First-principles data

a-InGaO (In:Ga = 3:1), O atom (bonded to 1 In and 2 Ga; 3.09 Å from the defect) at an O vacancy holding one H (charge -1; as H on metal; the missing O was bonded to 4 In; nearest metals In at 1.7 Å, In at 2.3 Å, In at 2.4 Å, In at 2.7 Å and In at 3.2 Å) by r²SCAN (remark: not checked against measurements; a learned potential made the glass; it may ionize in a larger cell; metals trap two of the electrons, and in HSE06 such forms are almost never as stable as charge +1; without the cell's charged background, about 0.2 eV higher per unit of positive charge; with the core hole its sign may differ) → initial-state O 1s core-level binding energy shift relative to the O average in the defect-free film -0.28 eV, ΔEB(O 1s, initial state) with respect to the same site in the defect-free cell 0.09 eV
a-InGaO (In:Ga = 1:1), O atom (bonded to 3 In; 3.24 Å from the defect) at an O vacancy (charge 0; the missing O was bonded to 3 In and 1 Ga; nearest metals In at 1.6 Å, In at 2.0 Å, Ga at 2.4 Å, In at 2.4 Å and In at 3.7 Å) by r²SCAN (remark: not checked against measurements; a learned potential made the glass; with the core hole its sign may differ) → initial-state O 1s core-level binding energy shift relative to the O average in the defect-free film -0.10 eV, ΔEB(O 1s, initial state) with respect to the same site in the defect-free cell -0.29 eV
a-InGaZnO (In:Ga:Zn = 3:1:2), O atom (bonded to 3 In and 1 Zn; to 4 In without the defect; 3.84 Å from the defect) at two interstitial H from a split H2 (charge 0; as one H on metal and a hydroxyl; the metals nearest to either H are Zn at 1.6 Å, Zn at 1.9 Å, Ga at 2.3 Å, Zn at 2.5 Å and In at 2.7 Å) by r²SCAN (remark: not checked against measurements; a learned potential made the glass; includes a lasting rearrangement of the glass; with the core hole its sign may differ) → initial-state O 1s core-level binding energy shift relative to the O average in the defect-free film -0.13 eV, ΔEB(O 1s, initial state) with respect to the same site in the defect-free cell -0.03 eV
amorphous In-Ga-Zn oxide (In:Ga:Zn = 2:1:1), O atom (bonded to 1 Ga and 3 Zn; 2.97 Å from the defect) at an O vacancy (charge +2; the missing O was bonded to 1 In, 2 Ga and 1 Zn; nearest metals In at 1.9 Å, Ga at 2.2 Å, Zn at 2.2 Å, Ga at 2.3 Å and Zn at 2.9 Å) by r²SCAN (remark: not checked against measurements; a learned potential made the glass; without the cell's charged background, about 0.2 eV higher per unit of positive charge; with the core hole its sign may differ) → initial-state O 1s core-level binding energy shift relative to the O average in the defect-free film 0.24 eV, ΔEB(O 1s, initial state) with respect to the same site in the defect-free cell 0.05 eV
amorphous Ga-Zn oxide (Ga:Zn = 1:1), O atom (bonded to 2 Ga and 1 Zn; 3.01 Å from the defect) at interstitial H (charge -1; as a hydroxyl; nearest metals Zn at 2.6 Å, Ga at 2.6 Å, Zn at 2.7 Å, Zn at 2.8 Å and Ga at 2.9 Å) by r²SCAN (remark: not checked against measurements; a learned potential made the glass; metals trap two of the electrons; without the cell's charged background, about 0.2 eV higher per unit of positive charge; with the core hole its sign may differ) → initial-state O 1s core-level binding energy shift relative to the O average in the defect-free film -0.58 eV, ΔEB(O 1s, initial state) with respect to the same site in the defect-free cell -0.05 eV
a-InGaZnO (In:Ga:Zn = 3:2:1), O atom (bonded to 1 Ga and 3 Zn; 2.60 Å from the defect) at an O vacancy with one H 2.9 Å away (charge -1; as H on metal; the missing O was bonded to 1 In, 1 Ga and 2 Zn; the metals nearest to the vacant site are Ga at 1.7 Å, In at 1.9 Å, Zn at 2.2 Å, Zn at 2.3 Å and In at 3.6 Å) by r²SCAN (remark: not checked against measurements; a learned potential made the glass; it may ionize in a larger cell; metals trap two of the electrons, and in HSE06 such forms are almost never as stable as charge +1; without the cell's charged background, about 0.2 eV higher per unit of positive charge; with the core hole its sign may differ) → initial-state O 1s core-level binding energy shift relative to the O average in the defect-free film 0.33 eV, ΔEB(O 1s, initial state) with respect to the same site in the defect-free cell 0.34 eV
a-GaZnO (Ga:Zn = 1:5), O atom (bonded to 2 Ga and 1 Zn; 3.64 Å from the defect) at interstitial H (charge -1; as a hydroxyl; nearest metals Zn at 2.5 Å, Zn at 2.5 Å, Zn at 2.6 Å, Zn at 2.6 Å and Zn at 2.9 Å) by r²SCAN (remark: not checked against measurements; a learned potential made the glass; it may ionize in a larger cell; metals trap two of the electrons, and in HSE06 such forms are almost never as stable as charge +1; includes a lasting rearrangement of the glass; without the cell's charged background, about 0.2 eV higher per unit of positive charge; with the core hole its sign may differ) → initial-state O 1s core-level binding energy shift relative to the O average in the defect-free film 0.04 eV, ΔEB(O 1s, initial state) with respect to the same site in the defect-free cell 0.03 eV
a-InZnO (In:Zn = 2:1), O atom (bonded to 3 In and 1 Zn; 2.64 Å from the defect) at an O vacancy holding two H (charge 0; as two H on metals; the missing O was bonded to 2 In and 2 Zn; nearest metals Zn at 2.1 Å, In at 2.3 Å, In at 2.5 Å, In at 3.0 Å and Zn at 3.3 Å) by r²SCAN (remark: not checked against measurements; a learned potential made the glass; includes a lasting rearrangement of the glass; with the core hole its sign may differ) → initial-state O 1s core-level binding energy shift relative to the O average in the defect-free film 0.04 eV, ΔEB(O 1s, initial state) with respect to the same site in the defect-free cell -0.07 eV
amorphous In-Ga-Zn oxide (In:Ga:Zn = 1:3:6), O atom (bonded to 1 Ga and 2 Zn; 3.48 Å from the defect) at an O vacancy (charge 0; the missing O was bonded to 2 Ga and 2 Zn; nearest metals Ga at 1.5 Å, Zn at 1.6 Å, Zn at 2.3 Å, Ga at 2.7 Å and Ga at 3.5 Å) by r²SCAN (remark: not checked against measurements; a learned potential made the glass; with the core hole its sign may differ) → initial-state O 1s core-level binding energy shift relative to the O average in the defect-free film -0.16 eV, ΔEB(O 1s, initial state) with respect to the same site in the defect-free cell 0.23 eV
a-InGaZnO (In:Ga:Zn = 1:1:4), O atom (bonded to 1 Ga and 2 Zn; 3.26 Å from the defect) at an O vacancy (charge +2; the missing O was bonded to 1 In and 2 Zn; nearest metals Zn at 1.9 Å, Zn at 2.2 Å, Zn at 2.6 Å, In at 3.0 Å and In at 3.4 Å) by r²SCAN (remark: not checked against measurements; a learned potential made the glass; without the cell's charged background, about 0.2 eV higher per unit of positive charge; with the core hole its sign may differ) → initial-state O 1s core-level binding energy shift relative to the O average in the defect-free film -0.68 eV, ΔEB(O 1s, initial state) with respect to the same site in the defect-free cell -0.40 eV
amorphous In-Ga-Zn oxide (In:Ga:Zn = 10:1:1), O atom (bonded to 4 In; 3.51 Å from the defect) at an O vacancy with one H 2.3 Å away (charge -1; as H on metal; the missing O was bonded to 3 In; the metals nearest to the vacant site are In at 1.5 Å, In at 1.9 Å, In at 2.3 Å, In at 3.1 Å and In at 3.5 Å) by r²SCAN (remark: not checked against measurements; a learned potential made the glass; it may ionize in a larger cell; metals trap two of the electrons, and in HSE06 such forms are almost never as stable as charge +1; without the cell's charged background, about 0.2 eV higher per unit of positive charge; with the core hole its sign may differ) → initial-state O 1s core-level binding energy shift relative to the O average in the defect-free film 0.06 eV, ΔEB(O 1s, initial state) with respect to the same site in the defect-free cell 0.07 eV
a-InGaZnO (In:Ga:Zn = 2:3:1), O atom (bonded to 3 In and 1 Zn; 2.94 Å from the defect) at interstitial H (charge -1; as H on metal; nearest metals In at 1.8 Å, In at 2.1 Å, Ga at 2.7 Å, Ga at 2.8 Å and In at 3.2 Å) by r²SCAN (remark: not checked against measurements; a learned potential made the glass; the structure isn't a minimum in HSE06; usually not the lowest form at this charge; includes a lasting rearrangement of the glass; without the cell's charged background, about 0.2 eV higher per unit of positive charge; with the core hole its sign may differ) → initial-state O 1s core-level binding energy shift relative to the O average in the defect-free film 0.11 eV, ΔEB(O 1s, initial state) with respect to the same site in the defect-free cell 0.01 eV
amorphous InGaZnO4 quenched at 3 K/ps, O atom (bonded to 2 In, 1 Ga and 1 Zn; 2.74 Å from the defect) at an O vacancy holding one H (charge -1; as H on metal; the missing O was bonded to 1 In, 1 Ga and 1 Zn; nearest metals Ga at 1.6 Å, In at 1.9 Å, Zn at 1.9 Å, Ga at 3.2 Å and In at 3.5 Å) by r²SCAN (remark: not checked against measurements; a learned potential made the glass; metals trap two of the electrons, and in HSE06 such forms are almost never as stable as charge +1; includes a lasting rearrangement of the glass; without the cell's charged background, about 0.2 eV higher per unit of positive charge; with the core hole its sign may differ) → initial-state O 1s core-level binding energy shift relative to the O average in the defect-free film -0.16 eV, ΔEB(O 1s, initial state) with respect to the same site in the defect-free cell -0.31 eV
a-InGaZnO (In:Ga:Zn = 5:1:6), O atom (bonded to 1 Ga and 2 Zn; 3.33 Å from the defect) at interstitial H (charge +1; as a hydroxyl; nearest metals In at 2.5 Å, In at 2.6 Å, In at 2.7 Å, Ga at 2.7 Å and Zn at 3.0 Å) by r²SCAN (remark: not checked against measurements; a learned potential made the glass; without the cell's charged background, about 0.2 eV higher per unit of positive charge; with the core hole its sign may differ) → initial-state O 1s core-level binding energy shift relative to the O average in the defect-free film -0.01 eV, ΔEB(O 1s, initial state) with respect to the same site in the defect-free cell -0.02 eV
amorphous Ga-Zn oxide (Ga:Zn = 5:1), O atom (bonded to 2 Ga and 1 Zn; 3.38 Å from the defect) at an O vacancy with one H 2.1 Å away (charge -1; as H on metal; the missing O was bonded to 3 Ga; the metals nearest to the vacant site are Ga at 1.5 Å, Ga at 1.7 Å, Ga at 2.5 Å, Ga at 3.5 Å and Zn at 3.5 Å) by r²SCAN (remark: not checked against measurements; a learned potential made the glass; metals trap two of the electrons; without the cell's charged background, about 0.2 eV higher per unit of positive charge; with the core hole its sign may differ) → initial-state O 1s core-level binding energy shift relative to the O average in the defect-free film 0.21 eV, ΔEB(O 1s, initial state) with respect to the same site in the defect-free cell -0.09 eV
a-InGaZnO (In:Ga:Zn = 4:2:3), O atom (bonded to 1 In and 4 Zn; to 1 In and 3 Zn without the defect; 2.89 Å from the defect) at interstitial H (charge -1; as H on metal; nearest metals Zn at 1.6 Å, In at 2.0 Å, Zn at 2.7 Å, Zn at 2.8 Å and Zn at 3.1 Å) by r²SCAN (remark: not checked against measurements; a learned potential made the glass; usually not the lowest form at this charge; includes a lasting rearrangement of the glass; without the cell's charged background, about 0.2 eV higher per unit of positive charge; with the core hole its sign may differ) → initial-state O 1s core-level binding energy shift relative to the O average in the defect-free film -0.51 eV, ΔEB(O 1s, initial state) with respect to the same site in the defect-free cell -0.23 eV
a-InZnO (In:Zn = 5:1), O atom (bonded to 4 In; 2.84 Å from the defect) at an O vacancy holding two H (charge +2; as one H on metal and a hydroxyl; the missing O was bonded to 2 In and 1 Zn; nearest metals Zn at 1.8 Å, In at 2.2 Å, In at 2.5 Å, In at 3.4 Å and In at 3.4 Å) by r²SCAN (remark: not checked against measurements; a learned potential made the glass; without the cell's charged background, about 0.2 eV higher per unit of positive charge; with the core hole its sign may differ) → initial-state O 1s core-level binding energy shift relative to the O average in the defect-free film 0.37 eV, ΔEB(O 1s, initial state) with respect to the same site in the defect-free cell 0.35 eV
a-InGaZnO (In:Ga:Zn = 2:1:2), O atom (neighbours Ga at 1.85 Å (which has 4 O), Zn at 2.04 Å (4 O), In at 2.07 Å (5 O); 1.38 Å from the defect) at an O vacancy (charge +2; the missing O was bonded to 2 In and 1 Ga; nearest metals Ga at 2.0 Å, In at 2.4 Å, In at 2.4 Å, Zn at 3.1 Å and Ga at 3.3 Å) by r²SCAN (remark: not checked against measurements; a learned potential made the glass; without the cell's charged background, about 0.2 eV higher per unit of positive charge; with the core hole its sign may differ) → initial-state O 1s core-level binding energy shift relative to the O average in the defect-free film 0.90 eV, ΔEB(O 1s, initial state) with respect to the same site in the defect-free cell 1.06 eV
a-GaZnO (Ga:Zn = 1:2), O atom (bonded to 1 Ga and 3 Zn; 3.81 Å from the defect) at an O vacancy holding one H (charge +1; as H on metal; the missing O was bonded to 1 Ga and 3 Zn; nearest metals Zn at 1.7 Å, Zn at 2.3 Å, Zn at 2.5 Å, Zn at 2.6 Å and Ga at 3.3 Å) by r²SCAN (remark: not checked against measurements; a learned potential made the glass; includes a lasting rearrangement of the glass; without the cell's charged background, about 0.2 eV higher per unit of positive charge; with the core hole its sign may differ) → initial-state O 1s core-level binding energy shift relative to the O average in the defect-free film 0.54 eV, ΔEB(O 1s, initial state) with respect to the same site in the defect-free cell 0.27 eV
amorphous form of In2O3, O atom (bonded to 4 In; to 3 In without the defect; 2.37 Å from the defect) at interstitial H (charge -1; as H on metal; nearest metals In at 1.8 Å, In at 2.0 Å, In at 2.9 Å, In at 3.1 Å and In at 3.1 Å) by r²SCAN (remark: not checked against measurements; a learned potential made the glass; usually not the lowest form at this charge; includes a lasting rearrangement of the glass; without the cell's charged background, about 0.2 eV higher per unit of positive charge; with the core hole its sign may differ) → initial-state O 1s core-level binding energy shift relative to the O average in the defect-free film 0.04 eV, ΔEB(O 1s, initial state) with respect to the same site in the defect-free cell 0.27 eV
a-InGaZnO (In:Ga:Zn = 1:1:2), O atom (neighbours Zn at 1.95 Å (which has 4 O), In at 2.12 Å (6 O), In at 2.14 Å (5 O), In at 2.29 Å (6 O)), melt-quench model no. 7, without defects by r²SCAN (remark: not checked against measurements; a learned potential made the glass) → initial-state O 1s core-level binding energy shift relative to the O average in the defect-free film -0.12 eV
amorphous In-Ga oxide (In:Ga = 2:1), O atom (bonded to 4 In; to 3 In without the defect; 3.23 Å from the defect) at an O vacancy with one H 4.1 Å away (charge -1; as H on metal; the missing O was bonded to 1 In and 2 Ga; the metals nearest to the vacant site are In at 1.6 Å, In at 1.6 Å, In at 2.9 Å, In at 3.2 Å and Ga at 3.5 Å) by r²SCAN (remark: not checked against measurements; a learned potential made the glass; metals trap two of the electrons, and in HSE06 such forms are almost never as stable as charge +1; without the cell's charged background, about 0.2 eV higher per unit of positive charge; with the core hole its sign may differ) → initial-state O 1s core-level binding energy shift relative to the O average in the defect-free film -0.09 eV, ΔEB(O 1s, initial state) with respect to the same site in the defect-free cell -0.27 eV
a-InGaZnO (In:Ga:Zn = 1:4:1), O atom (bonded to 3 Ga; 2.84 Å from the defect) at an O vacancy holding one H (charge -1; as H on metal; the missing O was bonded to 1 In, 2 Ga and 1 Zn; nearest metals Ga at 1.7 Å, Zn at 2.1 Å, In at 2.3 Å, Ga at 2.6 Å and Ga at 3.4 Å) by r²SCAN (remark: not checked against measurements; a learned potential made the glass; metals trap two of the electrons, and in HSE06 such forms are almost never as stable as charge +1; includes a lasting rearrangement of the glass; without the cell's charged background, about 0.2 eV higher per unit of positive charge; with the core hole its sign may differ) → initial-state O 1s core-level binding energy shift relative to the O average in the defect-free film 0.32 eV, ΔEB(O 1s, initial state) with respect to the same site in the defect-free cell 0.24 eV
a-InGaZnO (In:Ga:Zn = 1:2:1), O atom (bonded to 2 Ga and 1 Zn; 2.84 Å from the defect) at an O vacancy (charge 0; the missing O was bonded to 1 In, 1 Ga and 1 Zn; nearest metals Ga at 1.7 Å, In at 1.8 Å, Zn at 1.9 Å, Ga at 3.7 Å and In at 4.0 Å) by r²SCAN (remark: not checked against measurements; a learned potential made the glass; with the core hole its sign may differ) → initial-state O 1s core-level binding energy shift relative to the O average in the defect-free film -0.26 eV, ΔEB(O 1s, initial state) with respect to the same site in the defect-free cell 0.11 eV